DFT results

- Zr5Sn3C (P63/mcm): r2SCAN density 7.51 g/cm³, energy above competing phases -21 meV/atom, cohesive energy 5.86 eV/atom, states at Fermi level 0.64 per eV per atom
- InSiTe$_{3}$ (No. 162): r2SCAN+rVV10 formation energy -0.30 eV per atom
- Na$_{2}$K$_{3}$Se$_{4}$I (No. 166): HSE06, on r2SCAN+rVV10's cells HSE06 gap's slope with pressure 17.0 meV per GPa
- RbAl(SO$_{4}$)$_{2}$ (rubidium aluminium sulfate) (No. 164): r2SCAN0 calculated band gap 8.91 eV